Calculated properties

compound, space group, system, theory, remark, result
In-Ga-O in the amorphous phase (In:Ga at. ratio 3:1), -, "O atom (bonded to 4 In; 3.25 Å from the defect) at two interstitial H from a split H2 (charge 0; as one H on metal and a hydroxyl; the metals nearest to either H are In at 1.9 Å, In at 2.4 Å, Ga at 2.4 Å, In at 2.5 Å and In at 2.9 Å)", DFT-r2SCAN, such values missed their lab check; a learned potential made the glass, quadrupole coupling C_Q of ¹⁷O 2.46 MHz; field-gradient asymmetry η 0.42
Ru, "P6_3/mmc, hexagonal", "F-H complex (off-center substitutional F at the Ru site, interstitial H), supercell: 96 sites, separation: 2.23 Å, shared host neighbors: none, Ru neighbors: 3 for F, 5 for H", PBEsol on rescaled r²SCAN geometries, "not checked against measurements; may include binding to the vacancy beside F; the interaction reaches far, so further shells and periodic images may matter", binding energy (positive if they attract) 0.465 eV
short-circuited CoAl(110)/ZrO2(001)/CoAl(110) capacitor with a ferroelectric Pca2_1 film, -, "8 cation planes thick, CsCl-type CoAl strained to fit the film, abrupt single-domain model, polarization counted from cubic fluorite, polarized from bottom to top, with one O moved from the film's outermost layer into the electrode at the top interface, one per 80 Å², neutral cell", r²SCAN+rVV10, this method missed its lab check; the electrode is strained by up to 6.5%, energy to move that O into the electrode 2.55 eV
"hydroxylated rutile SnO2(110), with 4.7 terminal OH and 4.7 bridging OH per nm²", -, "reaction O-H* + SnH4 → O-SnH3* + H2 (first ligand exchange), 1.29 nm² cell", transition-state theory on RPBE//r²SCAN+rVV10, r2SCAN+rVV10 missed its lab check on barriers; sensitive to the slab's thickness, "log10 of the rate of crossing the barrier in s⁻¹ (from the gas at 1 Torr, per free site, 100 °C) -15.2; log10 of the rate of crossing the barrier in s⁻¹ (from the gas at 1 Torr, per free site, 200 °C) -11.6; log10 of the rate of crossing the barrier in s⁻¹ (from the gas at 1 Torr, per free site, 300 °C) -9.1; log10 of the rate of crossing the barrier in s⁻¹ (from the gas at 1 Torr, per free site, 400 °C) -7.4"
N on O's site near the interface of monoclinic HfO2(001) on amorphous SiO2, -, "0.5 Å into monoclinic HfO2 from interface 2, site bonded to 2 Hf + 1 Si", HISS, one site in one model; a metastable level in HSE06; involves a charge at which the stack's own anions bond to each other; the same calculation in HSE06 missed its lab check, transition level above valence band of monoclinic HfO2 (+2/0) 1.46 eV
amorphous InGaZnO4 of low density (5.53 g/cm³), -, "O atom (neighbours Ga at 1.93 Å (which has 4 O), Ga at 1.96 Å (4 O), Ga at 1.97 Å (4 O), Ga at 2.13 Å (5 O); 2.21 Å from the defect) at an O vacancy (charge +2; the missing O was bonded to 2 Ga and 1 Zn; nearest metals Ga at 1.8 Å, Zn at 2.0 Å, Ga at 2.1 Å, Ga at 3.3 Å and Ga at 3.7 Å)", r²SCAN with a full core hole, such values missed their lab check; a learned potential made the glass, shift of the onset of the O K-edge absorption (relative to the same atom without the defect) -0.24 eV; shift of the centroid of the O K-edge absorption (relative to the same atom without the defect) -0.36 eV
"F-covered monoclinic ZrO2(-111), 18.0 F atoms/nm²", -, "ligand transfer F* + AlCl(CH3)2 → Cl* + AlF(CH3)2, which hands Cl to a top Zr atom (originally bonded to 5 F and 3 O; already with 1 Cl in place of as many F), 1.33 nm² supercell", r²SCAN+rVV10, "the ligand ends on another atom; the starting surface has a lower form; the surface is metastable, as it has a lower form", zero-point correction to the reaction energy (from the separated reactants to the separated products) -0.01 eV
a-InGaZnO (In:Ga:Zn = 5:1:3), -, "H atom (neighbours Zn at 1.63 Å (which has 3 O), Zn at 1.77 Å (4 O); nearest O at 2.71 and 2.71 Å) at an O vacancy holding one H (charge 0; as H on metal; the missing O was bonded to 2 In and 2 Zn; nearest metals Zn at 2.0 Å, In at 2.1 Å, In at 2.1 Å, Zn at 3.2 Å and Zn at 3.5 Å)", HSE06 on r²SCAN geometries, not checked against measurements; a learned potential made the glass; it may ionize in a larger cell; this form is never the stable one in HSE06, isotropic ¹H hyperfine coupling 56.5 MHz; principal ¹H hyperfine value (smallest in size) 54.0 MHz; principal ¹H hyperfine value (middle in size) 54.3 MHz; principal ¹H hyperfine value (largest in size) 61.4 MHz
aqueous Ga-N scission with HF as the etching species (GaCl2(H2O)-NH2 cluster for GaN), -, "3 additional explicit water molecules, 1 M etchant, pathway in which the metal first binds the incoming group", PBE0-D3(BJ)/SMD//B3LYP-D4, "this method missed its lab check; the metal has fewer neighbors than in many solids, so may react far more easily than its film; the metal may hold too few waters; ωB97M-V's barriers on metals are below measured ones", "Gibbs energy barrier at 25 °C (largest rise from the reactants or any minimum reached first) 43.3 kJ/mol; log10 of the Eyring rate per bond in s⁻¹ (25 °C, 1 mol/L of etchant) 5.2"
a-InGaZnO (In:Ga:Zn = 1:2:1), -, "O atom (bonded to 1 In, 2 Ga and 1 Zn; to 1 In and 2 Ga without the defect; 3.97 Å from the defect) at an O vacancy holding two H (charge +2; as one H on metal and a hydroxyl; the missing O was bonded to 2 Ga and 1 Zn; nearest metals Ga at 1.7 Å, Zn at 2.1 Å, Ga at 2.9 Å, Ga at 3.1 Å and Zn at 3.3 Å)", DFT-r2SCAN, such values missed their lab check; a learned potential made the glass; includes a lasting rearrangement of the glass, quadrupole coupling C_Q of ¹⁷O -3.95 MHz; field-gradient asymmetry η 0.39
Rh(hfac)(CO)2 adsorbed on Rh(111) precovered with 2.5 CH3 per nm², -, "1.57 nm² cell, hfac: hexafluoroacetylacetonate", rev-vdW-DF2, the search may have missed a lower arrangement of the layer, net Bader charge on the adsorbate -1.10 e; work function change on adsorption 0.80 eV; highest harmonic wavenumber of the adsorbate 3054 cm-1
bare a-Al2O3 surface, -, "C atom (in C3H9Si; bonded to 3 H and Si; one of 3 alike) of reacted SiMe3Cl (split into C3H9Si (on O) and Cl (on Al)), θ = 0.90 nm⁻²", r²SCAN+rVV10, "one small patch, and a learned potential made the glass; other products may be lower", bond length C-H 1.09 Å; bond length C-Si 1.86 Å; height above the adsorbate-free surface's top heavy atom 1.9 Å
bare rutile TiO2(110), -, "ordered monolayer of the sulfonic acid C18H38O3S (R-SO3H → RSO3* + H*, R = octadecyl, H* on a surface anion), 3.49 molecules per nm², 2 per cell", rev-vdW-DF2, sensitive to the slab's thickness, number of gauche bonds in the tails 0 per cell; mean number of bonds to the surface 1.5 per molecule; mean bond length from the molecule's O to the surface's Ti 2.06 Å
bare (010) β-Ga2O3, -, "surface O atom (bonded to H and 2 Ga; 0.1 Å below the adsorbate-free surface's top heavy atom) beside the adsorbed product of the step H2 → H* + H* (H2 dissociates at a bond to H), θ = 0.73 nm⁻²", r²SCAN+rVV10, "the surface is metastable, as it has a lower form; the product may have lower forms", bond length O-H 0.96 Å; shortest bond length O-Ga 1.93 Å; longest bond length O-Ga 1.95 Å
OH-covered amorphous SiO2 (4.1 nm⁻²), -, "etch step (*O)2Si(OH)2 + HF(g) + H2O(g) → (*O)SiF(OH)2 + *OH + H2O(g) (HF breaking the Si-O back bond, with H2O as the proton's relay), initial first coordination shell of one Si: four O neighbors at 1.60, 1.63, 1.64, 1.64 Å, in-plane cell area 1.45 nm²", r²SCAN+rVV10, "not checked against measurements; one patch of a glass that a learned potential made; one site of one small amorphous model; the surface is metastable, as it has a lower form", "co-adsorption energy of both molecules before reaction (negative if bound) -1.41 eV; reaction energy (from the separated reactants to the separated products) -0.58 eV; reaction energy (from the separated reactants to the separated products, at the best site found) -0.83 eV; reaction energy (from the separated reactants to the adsorbed products, before desorption) -1.25 eV"
IrAl, "Pm-3m, cubic", "Br interstitial migration, in 1 bar HBr + 1 bar H2, dilute limit assumed, compound phases excluded", r²SCAN+rVV10 + harmonic transition-state theory on rescaled r²SCAN geometries and vibrations, "not checked against measurements; the real crystal is probably full of vacancies, unlike this ideal one; the small cell strains the interstitial, raising its energy; the small cell strains the saddle, raising its energy", log10 of the permeability in atoms/(m s) (100 °C) -153.9; log10 of the permeability in atoms/(m s) (400 °C) -77.8; log10 of the permeability in atoms/(m s) (800 °C) -42.4
interstitial H near the Ge(001)/SiO2 interface, -, "within amorphous SiO2, 0.4 Å off interface 2, attached to 1 O in charge state q = +1, to 1 O in charge state q = -1", DFT-HSE06, "one site in one model; includes a wider rearrangement of the stack; its rebonding leaves an atom further out short of a bond; the H stays a proton, with its electrons on the stack's own atoms; its depth differs with its charge; this method missed its lab check", transition level above valence band of Ge (+1/-1) 0.52 eV; transition level below conduction band of Ge (+1/-1) 0.15 eV; transition level above valence band of amorphous SiO2 (+1/-1) 4.27 eV; transition level below conduction band of amorphous SiO2 (+1/-1) 3.20 eV
MoSi2, "I4/mmm, tetragonal", "substitutional La impurity at the Mo site (La_Mo), element-rich limits at μi = μi(pure element) or where a vacancy formation energy reaches zero, other compounds neglected", PBEsol on r²SCAN geometries, not checked against measurements; may not be converged with the cell's size, "solution energy (Mo-rich, La from bulk La) 6.59 eV; solution energy (Si-rich, La from bulk La) 4.79 eV"
BAs (F-43m) with Be on 3.12% of the B sites (1.1×10²¹ cm⁻³), -, "periodic array of neutral dopants, at the undoped r2SCAN lattice, no spin-orbit coupling", DFT-r2SCAN, the same calculation in HSE06 missed its lab check, calculated change in the band gap (undoped host with as many holes in jellium) 0.019 eV; optical effective mass (undoped host with as many holes in jellium) 0.348 m_e; unscreened plasma energy (undoped host with as many holes in jellium) 2.13 eV
β-Si3N4(0001) with a density of 6.0 nm⁻² F and 6.0 nm⁻² NH, -, "recoil ejection of H from the surface, kick 25° from the outward normal at a random open azimuth to the H atom, which has 1 H-N bond to the surface and lies 0.45 Å below the highest atom, 1.50 nm² cell at 0 K", r²SCAN molecular dynamics, not checked against measurements, threshold recoil energy 5.69 eV; ratio of the threshold recoil energy to the frozen-atom removal energy 1.13
reaction Cu(dmap)* → Cu(CH3N(CH2)CH2CH(CH3)O)* + H* on Al/Cu-terminated θ-CuAl2(101), -, dmap: 1-dimethylamino-2-propoxide, optB88-vdW//rev-vdW-DF2, the same calculation in rev-vdW-DF2 missed its lab check, activation barrier from the adsorbed reactant 1.91 eV
gas-phase reaction AlMeCl2(NHMe2) → AlMeCl2 + HNMe2, -, -, a collision-limit estimate on r²SCAN-D4//PBE0-D3(BJ), not checked against measurements, log10 of an upper bound on the high-pressure rate constant in s⁻¹ (200 °C) 2.0; log10 of an upper bound on the high-pressure rate constant in s⁻¹ (300 °C) 5.0; log10 of an upper bound on the high-pressure rate constant in s⁻¹ (400 °C) 7.0
GaAs (F-43m) with Ti on 3.12% of the Ga sites (6.9×10²⁰ cm⁻³), -, "periodic array of neutral dopants, at the undoped r2SCAN lattice, site symmetry -42m, no spin-orbit coupling", TASK on r²SCAN geometries, "not checked against measurements; another form is close in energy, and other methods may prefer it", calculated mean energy of the lowest majority-spin impurity band in the gap (above the valence band edge) 0.60 eV; calculated bottom of the lowest majority-spin impurity band in the gap (above the valence band edge) 0.54 eV; calculated top of the lowest majority-spin impurity band in the gap (above the valence band edge) 0.63 eV; filling of the lowest majority-spin impurity band in the gap 100 %; share on Ti of the lowest majority-spin impurity band in the gap 80 %; share on Ti's neighbors of the lowest majority-spin impurity band in the gap 3 %
bixbyite Dy2O3, -, substitutional P impurity at the O site (P_O), DD-RSH-CAM, -, "distance from the P atom to its nearest neighbour, O (charge +7) 1.51 Å; displacement of the P atom from the lattice site (charge +7) 1.95 Å"
Ta dissolved interstitially in amorphous silicon nitride SiN:H with 20% H, -, mean of per-cell minimum-energy sites, PBEsol on r²SCAN geometries, not checked against measurements; the glass is a bond-switching model; this method may prefer other sites; the guest binds to a flaw of the glass in some cells, transition level above valence band (+4/+3) 0.37 eV
ordered Hf0.5Zr0.5O2, "Pc, monoclinic", "substitutional Cr impurity at the Hf site (Cr_Hf), polar orthorhombic phase, Hf and Zr in alternate (001) planes, charge -2, spin 2, about C1 symmetry, nucleus: O with 2 Zr at 2.06 to 2.18 Å and 1 Hf at 2.11 Å, 2.5 Å from the atom with the most spin", r²SCAN on HSE06 geometries, -, net spin on the atom (in its Voronoi cell) 0.040 electrons
In-Ga-O in the amorphous phase (In:Ga at. ratio 2:1), -, "Ga atom (bonded to 6 O; 2.40 Å from the defect) at interstitial H (charge +1; as a hydroxyl; nearest metals Ga at 2.4 Å, Ga at 2.4 Å, Ga at 2.4 Å, In at 2.8 Å and In at 2.9 Å)", DFT-r2SCAN, such values missed their lab check; a learned potential made the glass, quadrupole coupling C_Q of ⁷¹Ga 11.6 MHz; field-gradient asymmetry η 0.42
Fe monomer on Pd(100), -, -, transition-state theory on r²SCAN+rVV10 with PBEsol's prefactor, this method missed its lab check on barriers; the slab's magnetism may be an artefact, rate per path of hopping in the easiest direction (25 °C) 1.3e-07 s⁻¹; rate per path of hopping in the easiest direction (100 °C) 0.0010 s⁻¹; rate per path of hopping in the easiest direction (250 °C) 31 s⁻¹; rate per path of hopping in the easiest direction (400 °C) 9200 s⁻¹
amorphous In-Ga-Zn oxide (In:Ga:Zn = 1:3:6), -, "Ga atom (bonded to 4 O at 1.85 to 1.87 Å), defect-free, quenched sample 8", r²SCAN with semicore states, "such values missed their lab check; a learned potential made the glass; the sign means little, as η is near 1", quadrupole coupling C_Q of ⁷¹Ga -9.9 MHz
a shorted capacitor of polar (Pca21) Hf0.5Zr0.5O2 (111) between Rh(111) electrodes, -, "6 cation planes thick, ordered alloy, fcc Rh strained to fit the film, abrupt single-domain model, polarization counted from cubic fluorite, polarized from bottom to top, with one O vacancy just above cation plane 4 from the bottom (by its place in the cubic fluorite), on a site that is fourfold in the bulk, one per 45 Å², neutral cell, planes counted from the interface that the polarization points away from", r²SCAN+rVV10, not checked against measurements, mean cation Bader charge in cation plane 1 2.59 e; mean cation Bader charge in cation plane 2 2.67 e; mean cation Bader charge in cation plane 3 2.67 e; mean cation Bader charge in cation plane 4 2.48 e; mean cation Bader charge in cation plane 5 2.62 e; mean cation Bader charge in cation plane 6 2.52 e
reaction Ti(N(CH3)2)3(Cp)* → Ti(cyclo[CCHCHCHCH])(N(CH3)2)3* + H* on Si-terminated C54-TiSi2(111) precovered with 3.3 N(CH3)2 per nm², -, supercell area of 1.82 nm², harmonic transition-state theory on RPBE//rev-vdW-DF2, "the barrier may be far too high, as the top wasn't joined to the reactant; no saddle, as the path falls straight to the products; may be too fast, as any rise to the separated fragments isn't counted", "log10 of the reaction probability per collision from the gas (300 °C, if the layer doesn't block it) -30.8"
short-circuited capacitor of tetragonal P4mm KNbO3(001) with Rh-terminated RhAl(001) electrodes, -, "NbO2-terminated bottom, KO-terminated top, 16 cation monolayers, CsCl-prototype RhAl electrodes strained to match the film, abrupt single-domain supercell, polarization pointing toward the top electrode, plane 1 at the interface the polarization points away from", r²SCAN+rVV10, not checked against measurements; the electrode is strained by up to 5.6%, mean cation Bader charge in cation plane 13 2.85 e; mean cation Bader charge in cation plane 14 0.83 e; mean cation Bader charge in cation plane 15 2.80 e; mean cation Bader charge in cation plane 16 0.78 e